Calculated properties

Formula & Symmetry & Theory & Remark & ΔE$_f$ [eV/atom] \\
\hline
CaIr$_2$PbSi & I4mm, tetragonal & N12 & - & -0.4 \\
InPt$_2$Zn & Pmm2, orthorhombic & BLYP & - & -0.4 \\
GaPdRhZn & F-43m, cubic & r2SCAN meta-GGA & - & -0.6 \\
FrInSe$_2$ & R-3m, rhombohedral & MS0 & - & -0.8 \\
TiPdNiSi & F-43m & r²SCAN+rVV10 & - & -0.6 \\
AlRhRuTi & P4mm, tetragonal & DFT-LDA & - & -0.9 \\
CuIn$_2$Pd$_3$ & P4/mmm, tetragonal & r²SCAN-L & - & -0.4 \\
Al$_2$LaNi$_2$Sc & P-3m1, trigonal & DFT (PBEsol) & - & -0.5 \\
Al$_3$Pd$_2$RhZr$_3$ & P-62m, hexagonal & SevenNet-0 (machine-learned potential) & doubtful: it relaxed to a cell whose proportions differ from the given one's by over 8% & -0.8 \\
AgAlMg$_2$Se$_4$ & I-42m, tetragonal & DFT (PBEsol) & - & -0.9 \\
Br$_6$In$_2$Se & I4/m, tetragonal & r²SCAN+rVV10 & doubtful: it includes the strain energy of another functional's geometry & -0.6 \\
ordered Al$_{0.75}$Ga$_{0.25}$Se$_2$ & P1, triclinic & r²SCAN+D4 & doubtful: it includes the strain energy of another functional's geometry & -0.7 \\
HfPt$_3$S$_3$Se$_5$ & Pm, monoclinic & rVV10 & - & -0.6 \\
Cu$_2$In$_6$LaY & Amm2, orthorhombic & HSE06 hybrid DFT & - & -0.4 \\
KGaSn & P63/mmc & BEEF-vdW & - & -0.2 \\
Al$_4$Bi$_2$NP & Pm, monoclinic & r2SCAN meta-GGA & - & -0.3 \\
As$_2$Ru$_3$ & P-3m1, trigonal & rMS-RPBEl & - & -0.1 \\
IMgO$_6$Tl & P312, trigonal & DFT-LDA & - & -1.3 \\
CCoPtY$_2$ & P4/mmm, tetragonal & HSE06 hybrid DFT & - & -0.6 \\
Ta2MoCu6Al3 & Cmmm & vdW-DF3-opt1 & - & -0.1 \\
BSTa & R-3m, rhombohedral & SevenNet-0 (machine-learned potential) & doubtful: it includes the strain energy of another functional's geometry & -0.9 \\
Pt$_3$Rh & Pmmm, orthorhombic & HSE06 hybrid DFT & doubtful: it includes the strain energy of another functional's geometry & 0.0 \\
La$_2$O$_4$SeTeY$_2$ & Amm2, orthorhombic & SevenNet-l3i5 (machine-learned potential) & - & -3.0 \\
TaCoIr2 & I-4m2 & rMS-RPBEl & - & -0.4 \\